[DFT-r2SCAN] Fe3Ir4 [I4/mmm]: reflectance at a wavelength of 450 nm = 65 %, reflectance at a wavelength of 550 nm = 67 %, reflectance at a wavelength of 633 nm = 68 %, reflectance at a wavelength of 650 nm = 68 %